Simulation summary

Compound  Symmetry  System  Method  Remark  Result
In3Ga2As2Sb3(11-20)  No. 160  6.6 Å thick film  SOGGA  -  electron affinity 4.47 eV
RbGdO2(11-20)  No. 166  5.3 Å thick film  HISS  -  electron affinity 1.11 eV
La3YGa4  P4/mmm  neutral La vacancy (14-fold site), 32-atom cell, from the pure elements  r2SCAN+SOC  doubtful: it includes the strain energy of another functional's geometry  defect formation enthalpy ΔHf 2.52 eV
Sr3Si5  No. 157  -  TASK  -  density of states N(E) averaged over approximately EF ± 0.4 eV 0.223 states/eV per atom
V4C3Si  No. 194  -  SevenNet-l3i5 (machine-learned potential)  -  elastic stiffness coefficient c44 95.50 GPa; Hill-averaged Poisson ratio 0.337
NbRu2Pt  No. 123  V_Pt^× center, 32-atom host supercell, chemical potentials taken from the elemental phases  PET-MAD-S 1.6 (machine-learned potential)  -  defect formation enthalpy ΔHf 3.83 eV
Zr3Au(110)  No. 123  9.0 Å thick film  DFT-r2SCAN  -  density of states N(E) averaged over approximately EF ± 0.2 eV 1.278 states/eV per atom
CuCd2InSe4(010)  No. 8  10.5 Å thick film  HISS  -  electron affinity 4.12 eV
SnSi3  P3m1  -  DFT-HSE06  -  density of states N(E) averaged over approximately EF ± 0.4 eV 0.038 states/eV per atom
Ca2PtGe3  No. 191  Si_Ge center, 1-in-12 replacement  DFT-PBEsol  -  substitution energy E_sub -0.08 eV
Sr5Pd2Ag  No. 69  Sr_i^× center, calculated in a cell of 32 atoms  DFT-r2SCAN  -  largest atomic shift in the host crystal 0.739 Å
As2Sb2Te2Se  No. 11  -  DFT (LDA)  doubtful: it includes the strain energy of another functional's geometry  mixing enthalpy with respect to R-3m As2Sb2Te3 and R-3m As2Sb2Se3 14.57 meV per atom
AgCd2BSe4  No. 82  -  r2SCANh  -  calculated bandgap 1.49 eV
Ru7Ir3  No. 187  Fe_Ru center (site 4 of 4), Fe doping level: 14.3%  DFT-r2SCAN  -  density of states N(E) averaged over approximately EF ± 0.4 eV 0.918 states/eV per atom; spin polarization near the Fermi level -5.10 %; total magnetic moment per cell 2.677 μ_B; largest atomic spin magnetic moment 3.013 μ_B
MgZn2S2Te(100)  No. 44  6.0 Å thick film  DFT-r2SCAN  -  valence band maximum below the vacuum level 5.39 eV
Bi2Sb4Se3Te6  No. 156  V_Te^× center (site 1 of 6), 45-atom host supercell, chemical potentials taken from the elemental phases  DFT-PBEsol  doubtful: it includes the strain energy of another functional's geometry  defect formation enthalpy ΔHf 1.55 eV